Simulation summary

Q: What does r2SCAN+rVV10 with HSE06 band edges give for an AgInTe2(110)/CoSb3(110) junction?
A: The valence offset (film less substrate) is -0.429 eV and the conduction offset (film less substrate) is -0.426 eV.

Task: estimate the r2SCAN+rVV10 with HSE06 band edges result for Cmcm SnSe(010) on R-3c NaNO3(11-20).
Answer: valence offset (film less substrate) 3.81 eV and conduction offset (film less substrate) -0.833 eV

Task: estimate the r2SCAN+rVV10 with HSE06 band edges result for a NaAlF4(010)/ZnO(11-20) junction.
Answer: valence offset (film less substrate) -3.54 eV and conduction offset (film less substrate) 3.23 eV

Q: What does r2SCAN+rVV10 with HSE06 band edges give for R3m BaTiO3(11-20) on P42/mnm SnO2(100)?
A: The valence offset (film less substrate) is 0.456 eV and the conduction offset (film less substrate) is 1.27 eV.

Task: estimate the r2SCAN+rVV10 with HSE06 band edges result for a ZnCr2O4(100)/NaYS2(10-14) junction.
Answer: valence offset (film less substrate) -0.662 eV and conduction offset (film less substrate) 0.412 eV

Task: estimate the r2SCAN+rVV10 with HSE06 band edges result for Immm LiC(011) on Pca21 ZrO2(100).
Answer: valence offset (film less substrate) 0.820 eV and conduction offset (film less substrate) -0.0372 eV

Task: estimate the r2SCAN+rVV10 with HSE06 band edges result for Fm-3m ThO2(110) on Pm-3m BaSnO3(110).
Answer: valence offset (film less substrate) 0.282 eV and conduction offset (film less substrate) 3.73 eV

Q: What does r2SCAN+rVV10 with HSE06 band edges give for a Sr4As2O(101)/Ge2Sb2Te5(0001) junction?
A: The valence offset (film less substrate) is -0.112 eV and the conduction offset (film less substrate) is 1.30 eV.